{"formula": "Ru-substituted 2H-MoSe2 (P63/mmc, 4.17% of Mo replaced, N_Ru = 6.7×10²⁰ cm⁻³)", "case": "bulk layered crystal, periodic array of neutral dopants, at the undoped r2SCAN+rVV10 lattice, site symmetry mm2, no spin-orbit coupling", "xc": "HSE06 on r2SCAN+rVV10 geometries", "remark": "not checked against measurements; another form is close in energy, and other methods may prefer it; the conduction band edge is ill-defined", "shift upon doping of the 4th-lowest conduction-band-edge sublevel [eV]": 0.084, "spectral weight, fourth-lowest split CBM level [%]": 8, "shift on doping of the fifth-lowest level into which the conduction band edge splits [eV]": 0.289, "spectral weight of the fifth-lowest level into which the conduction band edge splits [%]": 7}